DFT results

LaNiSb<sub>2</sub> [P4/nmm], Al substitutional on Ni, 25% Al by TM => near-Fermi-level density of states (DOS, window half-width ≈ 0.4 eV) 0.547 states/eV per atom
MgZr<sub>12</sub>Al<sub>3</sub> [P4/mmm], Ni substitutional on Al (site 2 of 2), 1 in 6 by r2SCAN+rVV10 => near-Fermi-level density of states (DOS, window half-width ≈ 0.4 eV) 0.921 states/eV per atom
Y<sub>5</sub>ScSb<sub>6</sub> [C2/m], neutral native Sb interstitial, 36-atom cell by vdW-DF2 => near-Fermi-level density of states (DOS, window half-width ≈ 0.4 eV) 0.236 states/eV per atom
V<sub>6</sub>MnCo [P4/mmm] by HSE => near-Fermi-level density of states (DOS, window half-width ≈ 0.4 eV) 0.628 states/eV per atom
hexagonal WC [P-6m2], Au substituting for W, 1 in 18 by GGA-PBEsol => near-Fermi-level density of states (DOS, window half-width ≈ 0.4 eV) 0.221 states/eV per atom
Ta<sub>3</sub>NbC<sub>4</sub> [R-3m], Ti substitutional on Ta (site 3 of 3), 5.56% Ti by MS1 => near-Fermi-level density of states (DOS, window half-width ≈ 0.4 eV) 0.318 states/eV per atom
UNi<sub>4</sub>Zn [F-43m], Cu substitutional on Ni, 1 in 16 by GGA-PBEsol => near-Fermi-level density of states (DOS, window half-width ≈ 0.4 eV) 1.434 states/eV per atom
Ti<sub>2</sub>Pt<sub>9</sub>Zn [P4/mmm], Ir substitutional on Pt (site 4 of 4), 1 in 18 by HSE12s => near-Fermi-level density of states (DOS, window half-width ≈ 0.4 eV) 0.411 states/eV per atom
Ta<sub>6</sub>GeSe<sub>11</sub> [P-62m], close pair by LDA => near-Fermi-level density of states (DOS, window half-width ≈ 0.4 eV) 0.679 states/eV per atom
Sc<sub>5</sub>Si<sub>3</sub> [P6<sub>3</sub>/mcm], Bi substitutional on Sc (8-fold site), 5% Bi by TM => near-Fermi-level density of states (DOS, window half-width ≈ 0.4 eV) 0.667 states/eV per atom
Fe2CoPt5Ni2 [P2/m] by r²SCAN => near-Fermi-level density of states (DOS, window half-width ≈ 0.4 eV) 0.736 states/eV per atom, DOS spin polarization near E<sub>F</sub> -59.11 %, highest spin magnetic moment among all atomic sites 3.360 Bohr magnetons
Cr<sub>3</sub>CoTe<sub>8</sub> [C2/m] by HSE => near-Fermi-level density of states (DOS, window half-width ≈ 0.4 eV) 0.379 states/eV per atom, DOS spin polarization near E<sub>F</sub> 2.69 %, highest spin magnetic moment among all atomic sites 3.246 Bohr magnetons
Ti<sub>4</sub>WGe<sub>3</sub> [C2/c] by SCAN+rVV10 => near-Fermi-level density of states (DOS, window half-width ≈ 0.4 eV) 0.685 states/eV per atom
Mg5Rh4Ga2 [P-1] by r2SCAN+D3(BJ)-ATM+SOC => near-Fermi-level density of states (DOS, window half-width ≈ 0.4 eV) 0.257 states/eV per atom
In<sub>3</sub>Al<sub>5</sub>N<sub>6</sub>P<sub>2</sub> [P3m1], Zn substitutional on Al (site 2 of 5), 1 in 15 by HISS => near-Fermi-level density of states (DOS, window half-width ≈ 0.4 eV) 0.045 states/eV per atom
Ti<sub>2</sub>RhSi<sub>2</sub> [P4/mbm], neutral Rh vacancy, 30-atom cell by GGA-PBEsol => near-Fermi-level density of states (DOS, window half-width ≈ 0.4 eV) 0.629 states/eV per atom